DFT results

When Sc2Al3Ge2 (C2/m) is calculated with HISS, the electronic DOS in a window of about ±0.2 eV centered on the Fermi energy is 0.258 states/eV per atom.
We ran HSE12s on La3Cu (Imm2) and found that its electronic DOS in a window of about ±0.4 eV centered on the Fermi energy is 0.909 states/eV per atom.
We ran DFT-LDA on the (110) PdNiIn2 surface (Fm-3m) (d_slab = 4.5 Å) and found that its computed band gap is 0.00 eV.
We ran DFT (PBEsol) on the (110) RbKMnF6 surface (F-43m) (d_slab = 5.9 Å) and found that its electron affinity (EA) is 4.39 eV.
We ran HSE06 hybrid DFT on La-site Y in CaLaPd5P2 (P4/mmm) (1/4 substitution) and found that its electronic DOS in a window of about ±0.4 eV centered on the Fermi energy is 0.163 states/eV per atom.
When CsLiHgF6 (P312) is calculated with r2SCAN+SOC (remark: doubtful: the cells may differ in a second way, such as a distortion that only some of them made, so their differences needn't come from the stated change), the electronic DOS in a window of about ±0.4 eV centered on the Fermi energy is 0.606 states/eV per atom.
When the (010) Cs3IrF6 surface (C2/m) (d_slab = 12.8 Å) is calculated with r2SCAN meta-GGA, the electron affinity (EA) is 1.01 eV.
We ran PET-MAD-S 1.6 (machine-learned potential) on Pb substituting for Ge in Pd6Ge2As (P31m) (1 in 12) and found that its ΔE_sub is 0.86 eV.
We ran DFT (PBEsol) on Au6In5Bi (R32) and found that its ΔEf is -0.20 eV atom⁻¹.
When Gd2Ge2O7 (C2/m) is calculated with DFT (PBEsol) (remark: without LO-TO splitting), the highest phonon wavenumber at q = 0 (without LO–TO splitting) is 918 cm-1.
We ran r2SCAN meta-GGA on ZnInNO (Pmc21) and found that its average volume per atom is 13.7 Å^3/atom.
We ran r2SCAN+D3(BJ) on NbSiSe (P4/nmm) and found that its a-axis length is 3.420 Å and its length of lattice vector c is 9.341 Å.